{"compound": "Ba₂Ag₂Au₃ intermetallic", "space_group": "Cmcm", "method": "r²SCAN", "average QTAIM atomic volume of Ba [Å3]": 26.6, "average QTAIM atomic volume of Ag [Å3]": 22.4, "average QTAIM atomic volume of Au [Å3]": 29.4}
{"compound": "Mg₅Rh₂ intermetallic", "space_group": "Ibam", "method": "r²SCAN", "average QTAIM atomic volume of Mg [Å3]": 6.8, "average QTAIM atomic volume of Rh [Å3]": 44.9}
{"compound": "Mn₄NiIrAl₂ intermetallic", "space_group": "P4̄m2", "method": "r²SCAN", "average QTAIM atomic volume of Mn [Å3]": 12.4, "average QTAIM atomic volume of Ni [Å3]": 16.4, "average QTAIM atomic volume of Ir [Å3]": 25.7, "average QTAIM atomic volume of Al [Å3]": 7.6}
{"compound": "Au2S", "space_group": "Pn-3m", "method": "r²SCAN", "average QTAIM atomic volume of Au [Å3]": 27.5, "average QTAIM atomic volume of S [Å3]": 18.5}
{"compound": "CaMgIrSn", "space_group": "Cmc21", "method": "r²SCAN", "average QTAIM atomic volume of Ca [Å3]": 14.4, "average QTAIM atomic volume of Mg [Å3]": 7.4, "average QTAIM atomic volume of Ir [Å3]": 34.5, "average QTAIM atomic volume of Sn [Å3]": 31.1}
{"compound": "Cs₆YS₄ (cesium yttrium sulfide)", "space_group": "P6₃mc", "method": "r2SCAN+rVV10", "average QTAIM atomic volume of Cs [Å3]": 43.1, "average QTAIM atomic volume of Y [Å3]": 16.6, "average QTAIM atomic volume of S [Å3]": 41.3}
{"compound": "TiO2", "space_group": "Pbcn", "method": "r²SCAN", "average QTAIM atomic volume of Ti [Å3]": 6.9, "average QTAIM atomic volume of O [Å3]": 12.1}
{"compound": "Na₃Ba₂PaSe₆ (sodium barium protactinium selenide)", "space_group": "C2/m", "method": "r2SCAN+rVV10", "average QTAIM atomic volume of Na [Å3]": 10.4, "average QTAIM atomic volume of Ba [Å3]": 27.5, "average QTAIM atomic volume of Pa [Å3]": 20.2, "average QTAIM atomic volume of Se [Å3]": 41.4}
{"compound": "PS₂Zr₂", "space_group": "R3̄m", "method": "r2SCAN+rVV10", "average QTAIM atomic volume of Zr [Å3]": 12.9, "average QTAIM atomic volume of P [Å3]": 23.4, "average QTAIM atomic volume of S [Å3]": 27.9}
{"compound": "Sr₃Pd₂Cu intermetallic", "space_group": "Pnma", "method": "r²SCAN", "average QTAIM atomic volume of Sr [Å3]": 22.4, "average QTAIM atomic volume of Pd [Å3]": 38.6, "average QTAIM atomic volume of Cu [Å3]": 22.4}
{"compound": "GdMgPt intermetallic", "space_group": "P6̄2m", "method": "r²SCAN", "average QTAIM atomic volume of Gd [Å3]": 18.8, "average QTAIM atomic volume of Mg [Å3]": 7.2, "average QTAIM atomic volume of Pt [Å3]": 38.8}
{"compound": "SrGaGe (strontium gallium germanide)", "space_group": "P6̄m2", "method": "r²SCAN", "average QTAIM atomic volume of Sr [Å3]": 20.4, "average QTAIM atomic volume of Ga [Å3]": 24.6, "average QTAIM atomic volume of Ge [Å3]": 29.4}
{"compound": "BaPt2CuZn4", "space_group": "R-3m", "method": "r²SCAN", "average QTAIM atomic volume of Ba [Å3]": 29.1, "average QTAIM atomic volume of Pt [Å3]": 24.6, "average QTAIM atomic volume of Cu [Å3]": 11.9, "average QTAIM atomic volume of Zn [Å3]": 14.5}
{"compound": "BaPd₃Cu₂ intermetallic", "space_group": "P6/mmm", "method": "r²SCAN", "average QTAIM atomic volume of Ba [Å3]": 23.7, "average QTAIM atomic volume of Pd [Å3]": 19.4, "average QTAIM atomic volume of Cu [Å3]": 13.5}
{"compound": "Fe₃Ni intermetallic", "space_group": "P2/m", "method": "r²SCAN", "average QTAIM atomic volume of Fe [Å3]": 11.3, "average QTAIM atomic volume of Ni [Å3]": 12.1}
{"compound": "Sc₅GaAl₂ intermetallic", "space_group": "I4/mcm", "method": "r²SCAN", "average QTAIM atomic volume of Sc [Å3]": 14.1, "average QTAIM atomic volume of Ga [Å3]": 34.6, "average QTAIM atomic volume of Al [Å3]": 30.8}
{"compound": "ScCu₈Zn₄ intermetallic", "space_group": "I4/mmm", "method": "r²SCAN", "average QTAIM atomic volume of Sc [Å3]": 11.7, "average QTAIM atomic volume of Cu [Å3]": 13.6, "average QTAIM atomic volume of Zn [Å3]": 12.5}
{"compound": "La₂Ni₃PdSn₄ intermetallic", "space_group": "P4̄m2", "method": "r²SCAN", "average QTAIM atomic volume of La [Å3]": 22.6, "average QTAIM atomic volume of Ni [Å3]": 17.0, "average QTAIM atomic volume of Pd [Å3]": 21.1, "average QTAIM atomic volume of Sn [Å3]": 22.9}
{"compound": "half-Heusler HfPdSn", "space_group": "F4̄3m", "method": "r²SCAN", "average QTAIM atomic volume of Hf [Å3]": 15.4, "average QTAIM atomic volume of Pd [Å3]": 23.1, "average QTAIM atomic volume of Sn [Å3]": 24.6}
{"compound": "Nb₁₂In₃Sn intermetallic", "space_group": "Pmmm", "method": "r²SCAN", "average QTAIM atomic volume of Nb [Å3]": 17.9, "average QTAIM atomic volume of In [Å3]": 20.7, "average QTAIM atomic volume of Sn [Å3]": 22.3}
{"compound": "As₂GeRb₂", "space_group": "Ibam", "method": "r2SCAN+rVV10", "average QTAIM atomic volume of Rb [Å3]": 30.9, "average QTAIM atomic volume of Ge [Å3]": 18.1, "average QTAIM atomic volume of As [Å3]": 42.2}
{"compound": "Ba8PdSn2", "space_group": "C2/m", "method": "r²SCAN", "average QTAIM atomic volume of Ba [Å3]": 39.1, "average QTAIM atomic volume of Pd [Å3]": 52.8, "average QTAIM atomic volume of Sn [Å3]": 61.0}
{"compound": "Ag₂Ga₅ intermetallic", "space_group": "R3̄m", "method": "r²SCAN", "average QTAIM atomic volume of Ag [Å3]": 18.6, "average QTAIM atomic volume of Ga [Å3]": 17.6}
{"compound": "EuAg2GeSe4", "space_group": "I222", "method": "r2SCAN+rVV10", "average QTAIM atomic volume of Ag [Å3]": 21.1, "average QTAIM atomic volume of Eu [Å3]": 21.8, "average QTAIM atomic volume of Ge [Å3]": 14.8, "average QTAIM atomic volume of Se [Å3]": 29.5}
{"compound": "AlCo₂Ir₂V₂Zn", "space_group": "P4̄m2", "method": "r²SCAN", "average QTAIM atomic volume of V [Å3]": 9.1, "average QTAIM atomic volume of Co [Å3]": 12.4, "average QTAIM atomic volume of Ir [Å3]": 22.2, "average QTAIM atomic volume of Zn [Å3]": 10.7, "average QTAIM atomic volume of Al [Å3]": 4.8}
{"compound": "Ca₈IrIn₂ intermetallic", "space_group": "C2/m", "method": "r²SCAN", "average QTAIM atomic volume of Ca [Å3]": 18.3, "average QTAIM atomic volume of Ir [Å3]": 63.5, "average QTAIM atomic volume of In [Å3]": 65.9}
{"compound": "delta-CW", "method": "r²SCAN", "average QTAIM atomic volume of W [Å3]": 11.4, "average QTAIM atomic volume of C [Å3]": 9.4}
{"compound": "HoSeF", "space_group": "Pnma", "method": "r²SCAN", "average QTAIM atomic volume of Ho [Å3]": 14.7, "average QTAIM atomic volume of Se [Å3]": 34.9, "average QTAIM atomic volume of F [Å3]": 13.0}
{"compound": "(H₃O)₂SO₄·6H₂O", "space_group": "Cc", "method": "r2SCAN+rVV10", "average QTAIM atomic volume of H [Å3]": 1.6, "average QTAIM atomic volume of S [Å3]": 3.6, "average QTAIM atomic volume of O [Å3]": 18.4}
{"compound": "Ga₅P₃SSe₂", "space_group": "Pmm2", "method": "r²SCAN", "average QTAIM atomic volume of Ga [Å3]": 14.5, "average QTAIM atomic volume of P [Å3]": 26.0, "average QTAIM atomic volume of Se [Å3]": 30.6, "average QTAIM atomic volume of S [Å3]": 30.3}
{"compound": "Zr₃CoRu₂ intermetallic", "space_group": "P4/mmm", "method": "r²SCAN", "average QTAIM atomic volume of Zr [Å3]": 13.5, "average QTAIM atomic volume of Co [Å3]": 18.4, "average QTAIM atomic volume of Ru [Å3]": 21.7}
{"compound": "Rb₂Se₂SiTe", "space_group": "C2/m", "method": "r2SCAN+rVV10", "average QTAIM atomic volume of Rb [Å3]": 30.0, "average QTAIM atomic volume of Si [Å3]": 11.0, "average QTAIM atomic volume of Te [Å3]": 53.4, "average QTAIM atomic volume of Se [Å3]": 42.7}